AlBP2 [P-4m2] was studied in GGA-PBEsol (remark: doubtful), where its average high-frequency dielectric constant equals 10.23 and its long-wavelength index of refraction (isotropic average) equals 3.198. Within GGA-PBEsol, a (0001) slab of A-type Gd2O3 (thickness t = 11.7 Å) is found to have an ionization energy of 5.9 eV. Within GGA-PBE, MnFePdNi2Pt3 [Amm2] is found to have an atomic volume of 14 Å³ per atom. A neutral zinc monovacancy (V(Zn)) (site 2 of 3) in Mg2Zn3S5 [Cm] (cell size N_atoms = 30) was studied in GGA-PBE, where its total spin moment per cell equals 1.997 μB and its largest local magnetic moment (spin contribution) equals 0.295 μB. Cs4SnGeI7Cl5 [P1] was studied in PET-OMAD-S (machine-learned potential), where its bulk modulus B0 equals 9 GPa. A sheet of SnZnSe2 [R3m] (1 layer) was studied in GGA-PBE (remark: doubtful), where its conduction band minimum below the vacuum level equals 4.0 eV. Within GGA-PBE, a gallium atom occupying an aluminum lattice site (Ga(Al)) in MoAlB MAB phase [Cmcm] (substituted fraction x = 1/10) (remark: doubtful: it includes the strain energy of another functional's geometry) is found to have a substitutional energy of 0.5 eV. Within rSCAN, a manganese atom occupying a titanium lattice site (Mn(Ti)) in hexagonal Laves phase TiFe2 (Mn doping level: 25%) (remark: doubtful) is found to have an average DOS within approximately ±0.4 eV of the Fermi level of 0.523 states/eV per atom, a spin polarization around the Fermi energy of 0.55 %, a total spin moment per cell of 17.85 μB and a largest local magnetic moment (spin contribution) of 3.466 μB. A (010) slab of Nb2O5 [Pmmn] (thickness t = 6.4 Å) was studied in HSE06@PBE, where its calculated direct band gap equals 4.753 eV. As measured, bulk Nb2O5 (orthorhombic, Pbam) has a band gap of 3.5 eV. ThSc [P4/mmm] was studied in r²SCAN, where its atomic volume equals 29 Å³ per atom. A neutral thorium monovacancy (V(Th)) in ThAgPO [P4/nmm] (cell size N_atoms = 32) was studied in r²SCAN, where its average displacement of first-nearest-neighbor atoms away from the defect site equals 0.242 Å and its displacement d_max of the most displaced host atom equals 0.242 Å. A neutral O interstitial in Ta [Im-3m] (32-atom cell, from the pure elements) was studied in MACE-MPA-0 (machine-learned potential), where its ΔEf equals -2.7 eV. The (001) surface of Cs2Te [Pnma] (5.7 Å film) was studied in GGA-PBEsol, where its average distance from each atom to its closest neighbor equals 3.596 Å, its film thickness (nucleus to nucleus) equals 3.579 Å and its shortest interatomic distance d_min equals 3.589 Å. Within rev-vdW-DF2, NbW2MoS8 [P3m1] (remark: doubtful) is found to have an average DOS within approximately ±0.4 eV of the Fermi level of 0.189 states/eV per atom. Within revPBE+D3(BJ), Sb8SeSTe10 [P-1] is found to have an E_f of -0.2 eV/atom. Within PET-OMat-S (machine-learned potential), Ti3VO8 [C222] is found to have an atomic volume of 12 Å³ per atom. WN [P63mc] was studied in r²SCAN, where its average DOS within approximately ±0.4 eV of the Fermi level equals 0.627 states/eV per atom. Ti2V2CN [C2/m] was studied in GGA-PBEsol, where its lattice parameter a equals 9.033 Å, its b lattice parameter equals 6.795 Å, its lattice parameter c equals 5.947 Å, its volumetric mass density equals 5.399 g/cm³, its average distance from each atom to its closest neighbor equals 2.007 Å and its β angle of the conventional unit cell equals 131.1 degrees. A (11-20) slab of Ti4CrFe2Ni [R3m] (thickness t = 8.5 Å) was studied in GGA-PBE (remark: doubtful), where its average DOS within approximately ±0.2 eV of the Fermi level equals 1.203 states/eV per atom. A manganese atom occupying a cadmium lattice site (Mn(Cd)) (next to 4 S) in HgCd2S2Se [P3m1] (substituted fraction x = 1/8) was studied in HSE, where its calculated widest gap in the density of states around EF equals 0.902 eV, its calculated ε(lowest unoccupied) − ε(highest occupied) equals 0.902 eV and its largest local magnetic moment (spin contribution) equals 4.476 μB. Within GGA-PBE, a (111) slab of L12 MnNi3 [Pm-3m] (thickness t = 6.2 Å) is found to have an average distance from each atom to its closest neighbor of 2.494 Å, a film thickness (nucleus to nucleus) of 4.224 Å and a shortest interatomic distance d_min of 2.488 Å. Co3Ni3Sn4TeS3 [Cm] was studied in r²SCAN, where its average DOS within approximately ±0.4 eV of the Fermi level equals 0.627 states/eV per atom. Within GGA-PBE, Al4As3P [Pm] (remark: doubtful: the gap is so narrow that the bands may be inverted) is found to have an average electron effective mass of 0.17 m_e. Within WC, LiGaS2 [I-42d] is found to have an average electron effective mass of 0.33 m_e. Within r²SCAN, a neutral indium monovacancy (V(In)) in In2AlAs3 [I-4m2] (cell size N_atoms = 30) is found to have an average displacement of first-nearest-neighbor atoms away from the defect site of -0.302 Å and a displacement d_max of the most displaced host atom of 0.392 Å. A (11-20) slab of CoCu3 [R-3m] (thickness t = 5.0 Å) was studied in GGA-PBEsol, where its average distance from each atom to its closest neighbor equals 2.389 Å, its film thickness (nucleus to nucleus) equals 3.637 Å and its shortest interatomic distance d_min equals 2.288 Å. The (111) surface of fluorite-type SrCl2 [Fm-3m] (16.0 Å film) was studied in PET-OMat-S (machine-learned potential), where its surface energy γ equals 0.2 J m-2. Within GGA-PBE, Sc2AlN3 [Cmc2_1] (remark: doubtful: it includes the strain energy of another functional's geometry) is found to have an E_f of -1.6 eV/atom. A zinc atom occupying a gallium lattice site (Zn(Ga)) (next to 3 As and 1 P) in In6Ga2PAs7 [Pm] (substituted fraction x = 1/4) was studied in r²SCAN, where its substitutional energy equals 0.8 eV. Within GGA-PBEsol, the (11-20) surface of MgZnTe2 [R3m] (4.4 Å film) is found to have a calculated bandgap of 2.6 eV. A (100) slab of LuNi2B2C [I4/mmm] (thickness t = 5.2 Å) was studied in r²SCAN, where its average DOS within approximately ±0.2 eV of the Fermi level equals 0.541 states/eV per atom. Within PBE+D3(BJ), a (10-10) slab of InBi [P6_3/mmc] (thickness t = 14.4 Å) is found to have an average DOS within approximately ±0.2 eV of the Fermi level of 0.551 states/eV per atom.